Simulation summary

We ran HSE03 on KAlF2Cl2 (space group P4/mmm) and found that its calculated energy gap is 6.41 eV. When FrOsF$_{6}$ (space group R$\bar{3}$m, #166) is calculated with DFT-HSE06, the calculated energy gap is 3.72 eV.